Simulation summary

Pd4Ni [I4/mmm, No. 139] ([110] axis strained uniaxially by +2%) was studied in HSE06, where its electronic density of states near the Fermi level (within about 0.2 eV) equals 0.488 states/eV per atom, its spin polarization around the Fermi energy equals -60.86 %, its maximum local spin moment equals 1.371 μB, its total energy per atom referenced to zero strain equals 1.544 meV/atom and its longitudinal stress in uniaxial tension (+) or compression (−) equals 1.727 GPa.
Within rVV10, PtSeTe [P-3m1] (-2.25% uniaxial strain along [1-100]) is found to have an electronic density of states near the Fermi level (within about 0.2 eV) of 0.420 states/eV per atom, a total energy per atom referenced to zero strain of 3.813 meV/atom and a longitudinal stress in uniaxial tension (+) or compression (−) of -2.263 GPa.
Within r²SCAN, TaIrGe [P-62m] (on the lattice of TaNiGe) is found to have a mean NN distance of 2.458 Å and a ⟨dNN⟩ (Ir site, 12-fold coordination) of 2.709 Å.
Within HSE06, PbSi5 [C2/m, No. 12] (biaxial ε∥ = -1.2%, (001) plane) is found to have a calculated E_gap of 0.42 eV.
spinel silicon nitride ([001] axis strained uniaxially by +2.4%) was studied in r²SCAN, where its total energy per atom referenced to zero strain equals 6.512 meV/atom and its longitudinal stress in uniaxial tension (+) or compression (−) equals 10.69 GPa.
Ag3CuCl4 [I-42m] was studied in r2SCAN+rVV10, where its heat of formation equals -0.58 eV per atom.
ScSbSe3 [P21/m] (+2% uniaxial strain along [100], other dimensions held) was studied in DD-RSH-CAM, where its calculated direct gap Eg,dir equals 1.594 eV.
Ti2InO [P63/mmc, No. 194] was studied in PBEsol, where its calculated E_gap equals 0.00 eV.
rubidium azide [P4/mmm, No. 123] (in the unit cell of CsN3) was studied in DD-RSH-CAM, where its calculated direct gap Eg,dir equals 7.295 eV.
Au2CrO2 [P-3m1, No. 164] (biaxial ε∥ = +1%, (0001) plane) was studied in r²SCAN (remark: doubtful), where its electronic density of states near the Fermi level (within about 0.2 eV) equals 0.354 states/eV per atom.
Within PBEsol, cesium hydrogen sulfide [P21/m, No. 11] (biaxial ε∥ = +1%, (010) plane) is found to have a static relative permittivity of 12.3.
ZnN2F2 [C2/m, No. 12] (P = 0.5 GPa) was studied in HSE06+D3(BJ) (remark: without LO-TO splitting), where its highest Γ-point phonon frequency equals 2484 cm⁻¹.
Within HSE06, Ag3Tl2BiO6 [C2/m, No. 12] (biaxial ε∥ = +1.6%, (100) plane) (remark: without LO-TO splitting) is found to have a highest Γ-point phonon frequency of 540 cm⁻¹.
Sc6TeS12 [R-3, No. 148] was studied in SevenNet-0 (machine-learned potential), where its K0 equals 71 GPa.
Within LAK, Cd3Hg2S3Se2 [R3m, No. 160] is found to have a calculated E_gap of 0.54 eV.
Within MACE-MPA-0 (machine-learned potential), PbBi2HfO6 [R3] (remark: without LO-TO splitting) is found to have a highest Γ-point phonon frequency of 561 cm⁻¹.